compound & space group & case & functional & calculated band gap [eV] \\
\hline
Al$_2$NiSr(11$\bar{2}$0) surface & R$\bar{3}$m, rhombohedral & slab thickness = 8.3 Å & hybrid DFT (HSE06) & 0.0 \\
Sc$_2$Se$_2$Te(100) surface & Immm, orthorhombic & slab thickness = 7.8 Å & DFT (r2SCAN) & 1.1 \\